First-principles data

orthorhombic ordered Hf0.5Zr0.5O2 in Cmmm, #65, W at the Hf position by r2SCAN -> nearest-neighbour W–O distance, charge state 0 2.03 Å, displacement of W from the lattice site in charge state 0 0.00 Å, nearest-neighbour W–O distance, charge state -1 2.10 Å, displacement of W from the lattice site in charge state -1 0.00 Å